Calculated properties

ordered Si<sub>0.5</sub>Ge<sub>2.5</sub>N<sub>4</sub> (space group Pm), neutral germanium vacancy (V<sub>Ge</sub>) (site 3 of 5), cell size N<sub>atoms</sub> = 28 / DFT-PBEsol (remark: doubtful) / maximum atom-resolved spin moment 0.695 μB
CoNiSi4 (space group R-3m), neutral Co interstitial, 24-atom cell, from the pure elements / WC (remark: doubtful: it includes the strain energy of another functional's geometry) / E<sub>form</sub> 0.14 eV
In<sub>2</sub>GaAlSb<sub>4</sub> (space group Cm) / PET-OMAD-S (machine-learned potential) / mean atomic volume 31.7 Å^3/atom
rock-salt LuBi(001) slab, t<sub>film</sub> = 9.2 Å / vdW-DF-cx / work function φ 3.67 eV
TiFe, (110) surface slab, with a thickness of about 12 Å / DFT (LDA) / mean density of states in a window of roughly ±0.2 eV centred on E<sub>F</sub> 0.716 states/eV per atom
NbWS<sub>4</sub> (space group R3m), neutral tungsten vacancy (V<sub>W</sub>), 24-atom supercell, referenced to the pure elements / SevenNet-0 (machine-learned potential) (remark: doubtful: it includes the strain energy of another functional's geometry) / E<sub>form</sub> 4.41 eV
ordered Cd<sub>0.5</sub>Zn<sub>0.5</sub>, (11-20) surface slab, approximately 9 Å thick, with In on the outermost Cd sites / DFT (LDA) (remark: doubtful) / work function φ 4.35 eV
ZrTa<sub>7</sub>C<sub>8</sub> (space group P2/m), nitrogen atom occupying a carbon lattice site (N<sub>C</sub>) (site 1 of 4), with 12.5% nitrogen / DFT-r2SCAN / mean density of states in a window of roughly ±0.4 eV centred on E<sub>F</sub> 0.287 states/eV per atom
ordered Ge<sub>0.125</sub>Si<sub>0.875</sub> (space group R3), arsenic atom occupying a germanium lattice site (As<sub>Ge</sub>), site fraction 1/4 / WC (remark: doubtful: it includes the strain energy of another functional's geometry) / substitution energy 0.09 eV
TaInP₂Br₂, nanosheet / DFT-PBEsol / ionization potential 5.82 eV
Sn<sub>3</sub>WO<sub>8</sub> (space group Immm) / DFT-r2SCAN (remark: doubtful: the cell and its end members may not have kept one structure) / mixing energy relative to SnO<sub>2</sub> and WO<sub>2</sub> in the P42/mnm structure 69.73 meV atom⁻¹
HfNi, (001) surface slab, approximately 8 Å thick, with Ti on the outermost Hf sites / DFT-PBEsol / mean nearest-neighbour distance 2.455 Å / out-of-plane distance between the outermost atoms 5.815 Å / substituent–host nearest-neighbor distance in the film 2.399 Å
HfSnS<sub>4</sub> (space group Imma) / DFT-PBEsol (remark: doubtful) / average electron effective mass 0.26 m_0
NiPt, (110) film, about 8 Å thick ({100} on the underlying cubic axes), with Sn for the outermost Pt / DFT-PBEsol / mean density of states in a window of roughly ±0.2 eV centred on E<sub>F</sub> 1.094 states/eV per atom
ordered Sc<sub>0.25</sub>Al<sub>0.75</sub>N (space group Cm) / PET-OMat-S (machine-learned potential) / heat of formation -1.45 eV atom⁻¹
ordered Sc<sub>0.75</sub>Al<sub>0.25</sub>N(11-20) slab (space group R-3m), t<sub>film</sub> = 6.2 Å / r2SCAN+D3(BJ)-ATM / CBM depth below vacuum 2.30 eV